* GaFe2La (#194): PET-OMat-S (machine-learned potential) minimum optical phonon frequency ω_min at the Γ point (imaginary modes negative) 41.81 1/cm
* RuGa2 (Fddd), -0.5% biaxial strain in the (001) plane: DFT-PBEsol mean atomic volume 13.8 Å³/atom
* TaW3B4 (#38): BEEF-vdW density of states N(E) averaged over approximately EF ± 0.2 eV 0.334 states/eV per atom
* Cs2TeBr6 (Fm-3m), on the lattice of Cs2TeI6: DD-r2SCANH calculated band gap 4.35 eV